Simulation summary

grain-boundary Zn in fcc Ir, S11 (113)[1-10] symmetric tilt boundary, Ir-site substitution, d = 2.3 Å from the GB plane, GB area per solute 0.86 nm² by r²SCAN (remark: this method missed its lab check) → energy change on moving the solute from a substitutional site in bulk Ir to the segregation site 0.05 eV